crystal, symmetry, case, functional, remark, result
Nb₃TiC₂Ge₂, "P3m1, trigonal", "neutral Ti_Nb defect (site 2 of 3), 32-atom cell, chemical potentials of the pure elements", HSE06 hybrid DFT, doubtful: it includes the strain energy of another functional's geometry, energy of formation -0.48 eV
ordered Mg₀.₇₅Zn₀.₂₅O, "Cm, monoclinic", "Au_Mg defect (site 1 of 3), 1 out of 12", DFT-LDA, doubtful: it includes the strain energy of another functional's geometry, energy of substitution 7.69 eV
AgMnSe₂(112̄0), "P3̄m1, trigonal", t_film = 3.8 Å, HSE12, -, maximum atom-resolved spin moment 4.302 μ_B
ordered GeSe₀.₂₅Te₀.₇₅, "Pm, monoclinic", -, HSE06 hybrid DFT, -, calculated largest energy gap near the Fermi level 0.660 eV; calculated E_gap (HOMO-LUMO) 0.660 eV